According to HSE06+D3, a sheet of ZnSbI (space group Cmcm) (2 layers) has an EA of 3.93 eV.
According to r²SCAN, a Hf_Ti center in Ti2PtCuAl2 (space group P-6m2, no. 187) (on 1 of 16 sublattice sites) (remark: doubtful: the cells may differ in a second way, such as a distortion that only some of them made, so their differences needn't come from the stated change) has a ΔE_sub of -0.29 eV.
According to r²SCAN, Al substituting for B in AlB2-type VB2 (space group P6/mmm) (1 in 16) has an a of 3.055 Å, a c lattice constant of 3.039 Å, an average distance from the dopant site to its 3 nearest neighbors of 1.936 Å and a ΔV_atom/V_atom of 5.637 %.
According to r²SCAN, V substituting for Ti in Sc2MnTiO6 (space group R3) (1 in 4) has an a of 5.243 Å, a c lattice constant of 14.07 Å, an average distance from the dopant site to its 6 nearest neighbors of 1.977 Å and a ΔV_atom/V_atom of -0.593 %.
According to HSEsol, NiTi (space group Pnma, no. 62) has a N(E) within ~0.4 eV of EF of 0.492 states/eV per atom.
At the optPBE-vdW level, P substituting for O (next to 1 Cd and 3 Zn) in CdZn4O5 (space group I-4) (1 in 15) (remark: doubtful: it includes the strain energy of another functional's geometry) shows a ΔE_sub of 4.48 eV.
According to MS-B86bl, Y6As5Bi (space group C2/m, no. 12) has a N(E) within ~0.4 eV of EF of 0.115 states/eV per atom.
According to rev-vdW-DF2, Ti3Nb3Ta2C6 (space group Pm, no. 6) has a N(E) within ~0.4 eV of EF of 0.422 states/eV per atom.
At the GGA-PBEsol level, NaSbSeS (space group P2/m, no. 10) (remark: doubtful) shows a reciprocal of the direction-averaged inverse hole effective mass of 0.786 m_e.
At the r²SCAN level, a K_Ba center in BaTa4O6 (space group P4/mmm, no. 123) (on 1 of 4 sublattice sites) shows an a of 4.174 Å, a c lattice constant of 8.177 Å, an average distance from the dopant site to its 12 nearest neighbors of 2.925 Å and a ΔV_atom/V_atom of -0.480 %.
According to GGA-PBEsol, the (100) surface of Ba2Sr3Pd (space group Immm) (11.0 Å film) has a WF of 2.60 eV.
At the GGA-PBEsol level, the (10-10) surface of Rb2NaRhBr6 (space group P-3m1) (12.7 Å film) shows an ionisation energy of 5.20 eV.
According to HSE, Li2BaSiSTe2Se (space group Cm, no. 8) has a conduction-band effective mass of 0.37 m_e.
At the HSE level, the (001) face of TaPd2 (space group I4/mmm, no. 139) (thickness t = 4.2 Å) shows a calculated electronic band gap of 0.00 eV.
At the PET-OMat-S (machine-learned potential) level, Sn3Ge3Se2S2Te2 (space group Cm, no. 8) shows a G_VRH of 14.71 GPa, a Young's modulus E in the Hill approximation of 37.75 GPa, an ω_max(Γ) of the simulation cell of 208.8 1/cm, a mixing energy relative to Sn3Ge3Se4Te2 and Sn3Ge3S4Te2 in the Cm structure of 0.359 meV per atom, a ν (Hill average) of 0.283 and a vL (polycrystal) of 2.999 km/s.
According to GGA-PBEsol, Ga5AsNSb3 (space group Cm, no. 8) (remark: doubtful: the cell and its end members may not have kept one structure) has a mixing energy relative to Ga5As2Sb3 and Ga5N2Sb3 in the Cm structure of 0.107 meV per atom.